Computed values

| crystal | symmetry | system | expt. | theory | remark | result |
|---|---|---|---|---|---|---|
| niobium disilicide | No. 151 | Ta at the Nb position (TaNb), site fraction 1/9 | - | GGA-PBEsol | - | energy of substitution 0.25 eV |
| (110)-oriented titanium surface | No. 225 | t_film = 10.0 Å | - | GGA-PBEsol | - | D(E) averaged from about 0.2 eV below to about 0.2 eV above EF 1.636 states/eV per atom |
| Na6ZnSn2 | C2/m | (010) surface, 8.2 Å film | - | GGA-PBE | - | γ_surf 0.39 J m-2 |
| (11-20)-oriented CaPbTe2 surface | No. 166 | t_film = 6.8 Å | - | GGA-PBEsol | - | electron affinity 3.75 eV |
| (10-10)-oriented AlVC2 surface | No. 186 | t_film = 8.6 Å | - | DFT-LDA | - | electron affinity 5.37 eV |
| InGaO3 | No. 148 | Si at the Ga position (SiGa), with 12.5% silicon | - | GGA-PBEsol | - | lattice parameter along the a axis 5.225 Å; cell parameter along the c axis 14.18 Å; average distance from the dopant site to its 6 nearest neighbors 1.840 Å; change in average atomic volume -0.201 % |
| PtAl | No. 123 | - | - | MACE-MPA-0 (machine-learned potential) | - | volume per atom 14.7 Å^3/atom |
| ordered YAl0.5Ga0.5O3 | No. 148 | - | - | BLYP | - | mh* (harmonic average over directions) 1.074 mₑ; Γ-point frequency of the computational cell's topmost phonon branch 673.9 cm-1 |
| (001)-oriented rock-salt calcium selenide surface | - | t_film = 11.9 Å | bulk CaSe (NaCl structure, Fm-3m): band gap = 3.85 eV (2 K, indirect, X-Gamma) | HSE06@PBE | - | calculated bandgap 3.38 eV |
| Co2HfSi2 | I4/mmm | (100) surface, 5.6 Å film | - | WC | - | WF 4.39 eV |
| (100)-oriented TaVP2 surface | No. 44 | t_film = 6.5 Å | - | vdW-DF | - | WF 4.65 eV |
| ordered Sc0.25In0.25Al0.375Ga0.125N | No. 12 | - | - | PET-MAD-S 1.6 (machine-learned potential) | - | enthalpy of formation -1.03 eV atom⁻¹ |
| delafossite AgInO2 | R-3m | Mg substituting for Ag, 1 in 7 | - | PET-MAD-S 1.6 (machine-learned potential) | - | energy of substitution -2.34 eV |
| (001)-oriented cubic scandium nitride surface | - | t_film = 9.0 Å | - | GGA-PBE | - | ionization potential 3.20 eV |
| ordered InP0.6As0.4 | No. 44 | - | - | GGA-PBE | - | calculated occupied-unoccupied gap 0.000 eV |
| MgCd4SSe4 | Imm2 | (100) surface, 6.4 Å film | - | PET-OMAD-S (machine-learned potential) | - | γ_surf 0.41 J m-2 |
| NiAs-type MgTe | P63/mmc | neutral O interstitial, 48-atom cell, Mg-rich | - | PBE+D3 | doubtful: it includes the strain energy of another functional's geometry | E_f -1.77 eV |
| Bi2SbGaTe6 | No. 8 | 2D slab, 2 layers thick | - | DFT-LDA | doubtful | electron affinity 5.04 eV |
| ordered Cs0.25K0.75HgSb | No. 10 | In at the Hg position (InHg) (site 1 of 2), with 12.5% indium | - | GGA-PBE | - | lattice parameter along the a axis 8.610 Å; b lattice parameter 4.907 Å; cell parameter along the c axis 10.80 Å; average distance from the dopant site to its 3 nearest neighbors 2.845 Å; change in average atomic volume 0.600 % |
| (110)-oriented MgAg surface | No. 221 | t_film = 9.1 Å | - | revPBE | - | WF 3.61 eV |
| CoNiSi4 | R-3m | Ga substituting for Si (4-fold site), 1 in 16 | - | GGA-PBEsol | - | energy of substitution 0.35 eV |
| 2H-tungsten ditelluride | - | neutral native Te interstitial (Te_i), simulation box of 24 atoms | - | rev-vdW-DF2 | - | calculated occupied-unoccupied gap 0.000 eV |
| (11-20)-oriented rhombohedral aluminum carbide surface | - | t_film = 6.7 Å | - | DFT-LDA | - | electron affinity 3.47 eV |
| zirconium disulfide | No. 186 | 2D slab, 3 layers thick | - | r2SCAN+rVV10 | doubtful | electron affinity 5.35 eV |
| V2CoNiSiGe | No. 24 | - | - | RPBE | - | net magnetization 0.14 μ_B/atom |
| ordered Sr0.5Ca0.5TiO3 | No. 121 | Ba at the Sr position (BaSr), site fraction 1/4 | - | r2SCAN meta-GGA | - | energy of substitution 0.54 eV |
| In2Al3Sb5 | Cm | - | - | HSE06@PBE | - | calculated widest gap in the density of states around EF 0.942 eV; calculated occupied-unoccupied gap 0.942 eV |
| Al6P2As3Sb | No. 8 | - | - | r2SCAN meta-GGA | - | volume per atom 23.0 Å^3/atom |
| CuAu-I ordered In0.5Ga0.5As | - | neutral Li interstitial (Li_i), simulation box of 32 atoms | - | GGA-PBE | - | maximum host-atom displacement Δr_max 0.060 Å |
| (11-20)-oriented wurtzite aluminum phosphide surface | - | t_film = 7.8 Å | - | r2SCAN meta-GGA | - | electron affinity 3.88 eV |
| SmSI-type hafnium nitride chloride | - | O at the Cl position (OCl), 25% O-doped, at a (0001) biaxial strain of +1.6% (ordered structure's axes) | - | vdW-DF-cx | - | total spin moment ms of the cell 1 μB; largest on-site spin moment 0.314 μB |
| GaAlSiO5 | No. 7 | - | - | GGA-PBEsol | - | calculated bandgap 3.70 eV |